Calculated properties

BaP2Cr2O8 (space group P1); PBE+U; highest spin moment of any atom 3.750 Bohr magnetons
InGaS2 (space group P-6m2), +3% biaxial strain in the (0001) plane; optB88-vdW; frequency of the lowest Γ-point optical mode (negative values denote imaginary frequencies) 48.86 cm-1
BST 50/50 (space group R3m); LDA (remark: doubtful); ⟨dNN⟩ 2.058 Å
Mo4MnFeB4 (space group P4/m); PBE; mean atomic volume 10.5 A^3/atom
CdZn2O3 (space group P3m1), biaxially strained by +2% in the (0001) plane; r2SCAN; calculated smallest valence-to-conduction band gap at the same k-point 0.422 eV
hexagonal lanthanum(III) bromide, biaxially strained by +1.2% in the (0001) plane; PBEsol; frequency of the lowest Γ-point optical mode (negative values denote imaginary frequencies) 71.42 cm-1; average ε∞ 4.587; isotropically averaged refractive index n(λ → ∞) 2.142; ne − no 0.107; vs lab value: LaBr3 (P63/m): refractive index = 2.05 (Ce-doped)
Mg3Al2N4 (space group C2/c), -1.2% uniaxial strain along [100]; r2SCAN; mean atomic volume 10.7 A^3/atom
AlB2-type zirconium boride, biaxially strained by -2.4% in the (0001) plane; rSCAN; calculated band-gap energy 0.00 eV
Pb3Sn2TiO9 (space group Pm), biaxially strained by +1.6% in the (001) plane; SCAN; hole effective mass (harmonic mean over directions) 0.782 m_e
yttrium trifluoride (space group Pnma), biaxially strained by +4.5% in the (001) plane; PET-OMAD-S (machine-learned potential); total energy per atom referenced to zero strain 26.79 meV/atom; average of the two in-plane principal stresses (tension taken as positive) 7.810 GPa
MgZn4SeTe4 (space group Imm2), ε_[001] = -1.2%, uniaxial; PBE; conduction-band effective mass 0.10 m_e
Sr2NbPbO6 (space group P4/mmm); PBEsol (remark: doubtful: it includes the strain energy of another functional's geometry); enthalpy of formation -2.31 eV/atom
Y2InGaO6 (space group P-6m2); MACE-MPA-0 (machine-learned potential); mean atomic volume 13.7 A^3/atom
ordered WGe0.5Si1.5 (space group C2/m); LDA (VWN); calculated band-gap energy 0.00 eV
bismuth iodide, two-dimensional structure; HSE06; calculated smallest valence-to-conduction band gap at the same k-point 3.446 eV
orthorhombic silicon(IV) selenide; PBEsol+D3(BJ); hole effective mass (harmonic mean over directions) 1.282 m_e